DFT results

NaPr(SeO₄)₂ (P-1), sodium vacancy by r2SCAN with HSE06 band edges (remark: further charges may be stable) → unpaired electrons (charge 0) 1, unpaired electrons (charge -1) 0.00